Computed values

[r2SCAN ΔSCF on r2SCAN+rVV10 geometries] silicon (100) surface (2×1) whose dimers each carry one hydrogen atom and one NH₂ group, with all the groups on the same side of the row, O atom (in C5H2F6O2; bonded to H and C; accepting an H bond from N, donating an H bond to O) of reacted hexafluoroacetylacetone (enol) (inserted into a surface Si-Si bond), 0.85 nm⁻² coverage (remark: not checked against measurements; other products may be lower): ΔBE of O 1s with respect to O bonded to H and C in isolated gas-phase hexafluoroacetylacetone = -2.52 eV, initial-state part of the O 1s shift (relative to O bonded to H and C in gaseous Hhfac) = -1.20 eV, final-state (screening) part of the O 1s shift (relative to O bonded to H and C in gaseous Hhfac) = -1.32 eV
[PBEsol ΔSCF on HSE06 geometries] SiO2 on relaxed Si0.75Ge0.25(001), O atom (bonded to 2 Si at 1.61 to 1.69 Å with an angle of 116°; 3.0 Å from the defect's centre; 0.4 Å into the amorphous SiO2 from the interface) at a Ge dangling bond (backed by two Si and one Ge) (charge -1; 1.0 Å into the Si0.75Ge0.25 from the interface) in a stack (remark: atoms' shifts narrowly missed their lab check; one small model of the interface; the alloy is an ordered stand-in): ΔBE(O 1s) vs. the interior mean of defect-free amorphous SiO₂ = -1.86 eV, initial-state component of the O 1s binding-energy shift, referenced to the average peak position inside the pristine a-SiO₂ = -0.61 eV, O 1s final-state shift, referenced to the mean peak position in the interior of the pristine amorphous SiO₂ = -1.25 eV
[r2SCAN ΔSCF] amorphous multicomponent oxide with In, Ga and Zn cations in a mole ratio of 3:1:1, O atom (of a hydroxyl; neighbours Zn at 1.98 Å (which has 4 O), In at 2.10 Å (5 O); H at 0.973 Å; 0.97 Å from the defect) at interstitial H (charge +1; as a hydroxyl; nearest metals Zn at 2.4 Å, In at 2.6 Å, In at 2.7 Å, In at 2.8 Å and In at 3.4 Å) (remark: a learned potential made the glass; without the cell's charged background, about 0.2 eV higher per unit of positive charge): EB(O 1s) − ⟨EB(O 1s, defect-free film)⟩ = 1.57 eV
[r2SCAN ΔSCF] amorphous GaZnO_x (Ga/Zn = 1/5), O atom (neighbours Zn at 1.92 Å (which has 5 O), Zn at 1.94 Å (4 O), Ga at 1.95 Å (4 O), Zn at 2.02 Å (4 O); 3.64 Å from the defect) at interstitial H (charge -1; as H on metal; nearest metals Zn at 1.6 Å, Ga at 1.7 Å, Ga at 3.1 Å, Zn at 3.2 Å and Zn at 3.4 Å) (remark: not checked against measurements; a learned potential made the glass; usually not the lowest form at this charge; without the cell's charged background, about 0.2 eV higher per unit of positive charge): EB(O 1s) − ⟨EB(O 1s, defect-free film)⟩ = -0.05 eV